Simulation summary

AgAuS (P2_1/m) | r2SCAN + spin-orbit coupling | valence-band spin splitting: 0.00 meV | valence-band spin-splitting strength αv: 0.00 eV Å | conduction-band spin splitting: 0.00 meV | CB spin-splitting coefficient α: 0.00 eV Å
C6H8N4O4 (Cc) | r2SCAN + spin-orbit coupling | valence-band spin splitting: 0.00 meV | conduction-band spin splitting: 0.00 meV